Sr₆AsPSb₂ (space group Pmm2) / HLE17 / electron effective mass: 0.62 m_e
Ba3Lu4O9 (space group R3) / DFT (PBEsol) / electron effective mass: 0.42 m_e
Pb6Se5Te (space group C2/m) / revTPSS (remark: doubtful) / electron effective mass: 0.13 m_e
In2TeSe (space group P63mc), sheet, 2 layers / rev-vdW-DF2 / electron effective mass: 0.14 m_e
Sb₂SSe₂ (space group R3m) / r2SCAN+D3(BJ) / electron effective mass: 0.22 m_e
Au₄ZnCdSi₂Se₈ (space group Pm) / DFT (r2SCAN) (remark: doubtful) / electron effective mass: 0.37 m_e
In₆P₅As (space group C2) / DFT (r2SCAN) / electron effective mass: 0.06 m_e
CsKNa₂TeSe (space group Pm) / DFT (r2SCAN) / electron effective mass: 0.27 m_e
CaCu₂GeSe₄ (space group I4̄2m) / WC / electron effective mass: 0.11 m_e
Sn₄PtS₈Se₂ (space group Cm) / r2SCAN+D3(BJ)-ATM (remark: doubtful) / electron effective mass: 0.87 m_e
InGa₃TeSe₃ (space group Cm) / SCAN+rVV10 / electron effective mass: 0.14 m_e
Zn₂HfSnO₆ (space group P2₁/c) / DFT (r2SCAN) / electron effective mass: 0.29 m_e